Calculated properties

| compound | space group | case | method | remark | result |
|---|---|---|---|---|---|
| Zn2IrCd | #119 | - | r2SCAN+SOC | - | density of states N(E) averaged over approximately EF ± 0.2 eV 0.344 states/eV per atom; average electron speed at the Fermi level 6.176 10⁵ m/s |
| YZrSnC | P-6m2 | on the lattice of ScZrSnC | PBEsol | - | density of states N(E) averaged over approximately EF ± 0.2 eV 0.280 states/eV per atom |
| CdSe | #225 | +2% (001) biaxial strain, out-of-plane dimension fixed | MS-B86bl | - | density of states N(E) averaged over approximately EF ± 0.2 eV 0.273 states/eV per atom; average electron speed at the Fermi level 3.395 10⁵ m/s; energy difference ΔE with respect to the unstrained lattice 6.838 meV atom⁻¹; average in-plane stress (σxx + σyy)/2 (tensile > 0) 2.564 GPa |
| SnGaIr2Sr2 | #99 | - | vdW-DF3-opt1 | - | density of states N(E) averaged over approximately EF ± 0.2 eV 0.569 states/eV per atom |
| Ag2Pd5Ni | #10 | fixed Pd5PtAg2 cell | PBEsol | - | density of states N(E) averaged over approximately EF ± 0.2 eV 1.310 states/eV per atom; spin polarisation near the Fermi level -49.65 %; highest spin moment of any atom 0.953 Bohr magnetons |
| Sn2Au2MgSr | #164 | fixed SrMgAu2Ga2 cell | r2SCAN+SOC | - | density of states N(E) averaged over approximately EF ± 0.2 eV 0.335 states/eV per atom |
| GaRe3 | #225 | fixed Mn3Ga cell | PBEsol | - | density of states N(E) averaged over approximately EF ± 0.2 eV 0.714 states/eV per atom |
| MnNb2 | #139 | - | r2SCAN+rVV10 | - | density of states N(E) averaged over approximately EF ± 0.2 eV 0.477 states/eV per atom; average electron speed at the Fermi level 5.956 10⁵ m/s |
| TaNb4CN4 | P3m1 | - | WC | - | density of states N(E) averaged over approximately EF ± 0.2 eV 0.308 states/eV per atom |
| Ga2InAsSb2 | #156 | -1.2% (0001) biaxial strain | PBEsol | - | density of states N(E) averaged over approximately EF ± 0.2 eV 0.091 states/eV per atom; energy difference ΔE with respect to the unstrained lattice 2.806 meV atom⁻¹; average in-plane stress (σxx + σyy)/2 (tensile > 0) -1.281 GPa |
| CoTi5 | #123 | - | r2SCAN | doubtful: the cells may be in different spin or electronic states, so their differences needn't come from the stated change | density of states N(E) averaged over approximately EF ± 0.2 eV 1.128 states/eV per atom |
| PtCaGeSi2 | #107 | - | WC | - | density of states N(E) averaged over approximately EF ± 0.2 eV 0.272 states/eV per atom |
| MoP | #187 | - | r2SCAN+D3(BJ)-ATM | - | density of states N(E) averaged over approximately EF ± 0.2 eV 0.368 states/eV per atom; average electron speed at the Fermi level 6.457 10⁵ m/s; Drude plasma energy ħω_p averaged over directions 5.590 eV; unscreened plasma energy in the basal plane 5.277 eV; c-axis Drude plasma frequency 6.168 eV; orientation-averaged ρλ product 11.26 10⁻¹⁶ Ω m² |
| AlZn2Mo | #123 | +1.5% shear deformation between [100] and [001] | r2SCAN | - | density of states N(E) averaged over approximately EF ± 0.2 eV 0.551 states/eV per atom; average electron speed at the Fermi level 3.787 10⁵ m/s; energy difference ΔE with respect to the unstrained lattice 1.109 meV atom⁻¹; τ 1.645 GPa |
| GaTa2 | #194 | - | vdW-DF3-opt2 | - | density of states N(E) averaged over approximately EF ± 0.2 eV 0.744 states/eV per atom |
| ZrTaWMo | Pm | - | rev-vdW-DF2 | - | density of states N(E) averaged over approximately EF ± 0.2 eV 1.020 states/eV per atom; average electron speed at the Fermi level 4.300 10⁵ m/s |
| ZrAuGe2 | P4/mmm | - | HSE06 | - | density of states N(E) averaged over approximately EF ± 0.2 eV 0.308 states/eV per atom; C11 142.1 GPa; C12 144.8 GPa; C13 90.54 GPa; C33 188.0 GPa; C44 35.21 GPa |
| GaAgSc | #187 | uniaxial strain ∥ [1-100]: +0.75% | PBEsol | - | density of states N(E) averaged over approximately EF ± 0.2 eV 0.726 states/eV per atom; average electron speed at the Fermi level 4.324 10⁵ m/s; energy difference ΔE with respect to the unstrained lattice 0.541 meV atom⁻¹; longitudinal stress in uniaxial tension (+) or compression (−) 1.186 GPa |
| AlAu3 | #194 | - | AM05 | - | density of states N(E) averaged over approximately EF ± 0.2 eV 0.313 states/eV per atom |
| Zn2Cu4Ca | #139 | - | r2SCAN+SOC | - | density of states N(E) averaged over approximately EF ± 0.2 eV 0.336 states/eV per atom |
| FePdCu2 | P4mm | -1% uniaxial strain along [100] | LDA | - | density of states N(E) averaged over approximately EF ± 0.2 eV 0.651 states/eV per atom; average electron speed at the Fermi level 4.026 10⁵ m/s; spin polarisation near the Fermi level -45.58 %; highest spin moment of any atom 2.646 Bohr magnetons |
| ordered AuAlSe0.5Te1.5 | #156 | - | rMS-RPBEl | - | density of states N(E) averaged over approximately EF ± 0.2 eV 0.768 states/eV per atom |
| Au2SiSb | #160 | - | r2SCAN-L | - | density of states N(E) averaged over approximately EF ± 0.2 eV 0.482 states/eV per atom; average electron speed at the Fermi level 8.194 10⁵ m/s |
| PdGeTe4 | P2/m | - | LDA | - | density of states N(E) averaged over approximately EF ± 0.2 eV 0.534 states/eV per atom |
| MoC | Cmcm | at 4 GPa | LDA | - | density of states N(E) averaged over approximately EF ± 0.2 eV 0.468 states/eV per atom; average electron speed at the Fermi level 6.033 10⁵ m/s |
| La2Cu2GeAl | #187 | fixed La2Cu2GeSn cell | HSE06 | - | density of states N(E) averaged over approximately EF ± 0.2 eV 0.604 states/eV per atom |
| NiPtMo2 | #25 | - | r2SCAN | - | density of states N(E) averaged over approximately EF ± 0.2 eV 0.759 states/eV per atom; average electron speed at the Fermi level 3.544 10⁵ m/s; Drude plasma energy ħω_p averaged over directions 5.034 eV; orientation-averaged ρλ product 9.095 10⁻¹⁶ Ω m² |
| ordered BaAl2Si1.5Ge0.5 | #115 | - | SG4 | - | density of states N(E) averaged over approximately EF ± 0.2 eV 0.360 states/eV per atom |
| PtCsH2 | #63 | fixed FrPtH2 cell | HSE06 | doubtful: the k-mesh, or the interpolation on it, may be too coarse | density of states N(E) averaged over approximately EF ± 0.2 eV 0.170 states/eV per atom |
| TaPt | P4/mmm | - | r2SCAN+rVV10 | - | density of states N(E) averaged over approximately EF ± 0.2 eV 0.501 states/eV per atom; average electron speed at the Fermi level 6.722 10⁵ m/s |
| LaYIr4 | F-43m | - | HSE06 | doubtful: the average over energy may be far from the value at the Fermi level itself, and can even change the other way | density of states N(E) averaged over approximately EF ± 0.2 eV 0.356 states/eV per atom |
| MoHfGe4 | #12 | fixed NbMoGe4 cell | PBEsol | - | density of states N(E) averaged over approximately EF ± 0.2 eV 0.298 states/eV per atom |